Hf$_5$N$_4$ in R$\bar{3}$m, interstitial Cl (Cl$_\text{i}$) / DFT-r2SCAN / binding energy of one added Cl atom -0.22 eV / volume that one added Cl atom takes up 11.6 Å³ / change of the cell's net moment with one Cl atom added 0.00 μB
La$_2$MgRuO$_6$ in R$\bar{3}$, interstitial Cl (Cl$_\text{i}$) / DFT-r2SCAN (remark: may include the filling of a band) / binding energy of one added Cl atom -3.26 eV
Pd$_4$Ge in P$\bar{1}$, interstitial Cl (Cl$_\text{i}$) / DFT-r2SCAN (remark: with one Pd atom pushed out of its site, with the framework broken) / binding energy of one added Cl atom -1.75 eV
RbAg$_3$Al$_2$ in Cmcm, interstitial Cl (Cl$_\text{i}$) / DFT-r2SCAN / binding energy of one added Cl atom 1.77 eV / volume that one added Cl atom takes up 33.6 Å³ / change of the cell's net moment with one Cl atom added 0.00 μB
Y$_4$CoGa$_{12}$ in Im$\bar{3}$m, interstitial Cl (Cl$_\text{i}$) / DFT-r2SCAN (remark: with the framework broken) / binding energy of one added Cl atom -1.03 eV
Sc3Ru2Zn in P4/mmm, interstitial Cl / DFT-r2SCAN / binding energy of one added Cl atom -0.23 eV / volume that one added Cl atom takes up 25.5 Å³ / change of the cell's net moment with one Cl atom added 0.00 μB
TiMoAl6 in P4/mmm, interstitial Cl / DFT-r2SCAN (remark: with the framework broken) / binding energy of one added Cl atom -4.26 eV
Y$_2$Zr$_2$N$_3$ in C2/m, interstitial Cl (Cl$_\text{i}$) / DFT-r2SCAN (remark: with one N atom pushed out of its site, with the framework broken) / binding energy of one added Cl atom 1.26 eV
EuMgPd in Pnma, interstitial Cl (Cl$_\text{i}$) / DFT-r2SCAN / binding energy of one added Cl atom 1.26 eV / volume that one added Cl atom takes up 30.5 Å³ / change of the cell's net moment with one Cl atom added 0.36 μB
TaW in Cmmm, interstitial Cl (Cl$_\text{i}$) / DFT-r2SCAN / binding energy of one added Cl atom -4.02 eV / volume that one added Cl atom takes up 19.0 Å³ / change of the cell's net moment with one Cl atom added 0.00 μB
ScHf$_5$N$_6$ in C2/m, interstitial Cl (Cl$_\text{i}$) / DFT-r2SCAN (remark: with one N atom pushed out of its site, with the framework broken) / binding energy of one added Cl atom -6.75 eV
Ti$_8$GaC$_4$ in I4/m, interstitial Cl (Cl$_\text{i}$) / DFT-r2SCAN / binding energy of one added Cl atom 0.32 eV / volume that one added Cl atom takes up 18.0 Å³ / change of the cell's net moment with one Cl atom added 0.00 μB